Na4MnO2Te2 (space group P4_2/mmc) was studied in DFT-r2SCAN, where its ΔH_f equals -1.12 eV atom⁻¹.
HfFeAs (space group Pnma) was studied in DFT-r2SCAN, where its volume per atom equals 15.5 A^3/atom.
K4ZnP2 (space group R-3m) was studied in r2SCAN+rVV10, where its crystallographic density D_x equals 2.01 g/cm³, its E_hull (compound itself excluded from the hull) equals -60 meV per atom and its atomisation energy per atom equals 2.30 eV atom⁻¹.
Within DFT-HSE06, Ac2NCl3 (space group Ibam) is found to have a calculated minimum vertical gap between the valence and conduction bands of 4.33 eV.
Within r2SCAN+rVV10, AcICl3 (space group P21) is found to have a crystallographic density D_x of 4.76 g/cm³ and an atomisation energy per atom of 4.17 eV atom⁻¹.
LaTaO3(TeO3) (space group C2/m) (spin-paired calculation) was studied in DFT-PBE, where its ΔH_f equals -2.45 eV atom⁻¹.
L12 ScGa3 was studied in DFT-PBE, where its incompressibility equals 73 GPa.
Within r2SCAN+rVV10, KAu3S2 (space group P-3m1) is found to have a Debye sound velocity of 1.06 km/s, a longitudinal sound velocity along the fastest direction of 2.09 km/s, a minimum sound velocity over all directions of 0.76 km/s, a longitudinal acoustic impedance of the polycrystalline aggregate of 15.2 MRayl and a minimum lattice thermal conductivity at 300 K (Cahill model) of 0.25 W/m·K.